Simulation summary

1. Cd$_{2}$Zn$_{2}$STe$_{3}$ (space group R3m), same cell size and shape as Hg$_{2}$Zn$_{2}$STe$_{3}$: r²SCAN average nearest-neighbor distance ⟨d$_{NN}$⟩ 2.622 Å, average distance from the Cd site to its 4 nearest neighbors 2.750 Å
2. CaRuPb2O6 (space group R-3), +4.5% uniaxial strain along [1-100], other dimensions held: r²SCAN average nearest-neighbor distance ⟨d$_{NN}$⟩ 2.083 Å, distance from oxygen to the closest atom in its first coordination shell 1.923 Å, maximum distance from O to its first-shell neighbors 1.956 Å
3. Na$_{2}$TlAsO$_{4}$ (space group I-42m), same cell size and shape as Na$_{2}$TlPO$_{4}$: HSE06 average nearest-neighbor distance ⟨d$_{NN}$⟩ 1.969 Å, average distance from the As site to its 4 nearest neighbors 1.694 Å
4. ordered TaTe$_{1.75}$S$_{0.25}$ (space group Pm), (001) plane strained biaxially by +4.5%, remaining dimensions unchanged: r2SCAN+D3(BJ) average nearest-neighbor distance ⟨d$_{NN}$⟩ 2.733 Å, distance from tantalum to the closest atom in its first coordination shell 2.465 Å, maximum distance from Ta to its first-shell neighbors 2.870 Å
5. La$_{4}$Ti$_{3}$O$_{12}$ (space group R-3), [11-20], [1-100] shear strain component = +5.4%: r²SCAN average nearest-neighbor distance ⟨d$_{NN}$⟩ 2.017 Å, distance from lanthanum to the closest atom in its first coordination shell 2.400 Å, maximum distance from La to its first-shell neighbors 2.871 Å
6. Ti2Si5C7 (space group R3m), -2.25% biaxial strain in the (0001) plane, other dimensions held: r²SCAN average nearest-neighbor distance ⟨d$_{NN}$⟩ 1.881 Å, distance from titanium to the closest atom in its first coordination shell 1.951 Å, maximum distance from Ti to its first-shell neighbors 2.068 Å
7. Ba$_{2}$CdO$_{3}$ (space group I4/mmm), same cell size and shape as Sr$_{2}$CdO$_{3}$: r²SCAN average nearest-neighbor distance ⟨d$_{NN}$⟩ 2.303 Å, average distance from the Ba site to its 6 nearest neighbors 2.571 Å
8. SnSbSe (space group Pnna), on the lattice of SnAsSe: r2SCAN+rVV10 average nearest-neighbor distance ⟨d$_{NN}$⟩ 2.601 Å, average distance from the Sb site to its 3 nearest neighbors 2.792 Å
9. NaPb$_{4}$Ta$_{3}$O$_{12}$ (space group Im-3m), same cell size and shape as NaBa$_{4}$Ta$_{3}$O$_{12}$: HSE06 average nearest-neighbor distance ⟨d$_{NN}$⟩ 2.171 Å, average distance from the Pb site to its 12 nearest neighbors 2.929 Å
10. SnAs$_{2}$Se$_{2}$Te$_{2}$ (space group I-4m2), same cell size and shape as SnSb$_{2}$Se$_{2}$Te$_{2}$: r²SCAN average nearest-neighbor distance ⟨d$_{NN}$⟩ 2.850 Å, average distance from the As site to its 6 nearest neighbors 2.961 Å
11. ilmenite-type CaSnO$_{3}$, [0001], [1-100] shear strain component = +2.25%: HSE06 average nearest-neighbor distance ⟨d$_{NN}$⟩ 2.097 Å, distance from calcium to the closest atom in its first coordination shell 2.280 Å, maximum distance from Ca to its first-shell neighbors 2.508 Å
12. Ti$_{2}$Pt$_{3}$S$_{3}$Se$_{7}$ (space group P3m1), same cell size and shape as Zr$_{2}$Pt$_{3}$S$_{3}$Se$_{7}$: r2SCAN+D3(BJ) average nearest-neighbor distance ⟨d$_{NN}$⟩ 2.505 Å, average distance from the Ti site to its 6 nearest neighbors 2.563 Å